Simulation summary

[DFT (PBEsol)] La on Ta's site in a stack of amorphous SiO2 between TaN(001) electrodes with 4.0 more O per nm², in the electrode's outer plane at interface 1, at a site bonded to 5 N + 1 O, 8.0×10¹³ per cm² (remark: one site in one model; includes another atom's leaving its site; not checked against measurements): formation energy at the electrode's Fermi level (against double hcp La and bcc Ta) = -2.51 eV